Calculated properties

[B2GP-PLYP-D3(BJ)//ωB97X-D3(BJ)] gaseous RuMeF, name: fluoro(methyl)ruthenium: ΔE(quintet → triplet) excluding zero-point energy = 0.40 eV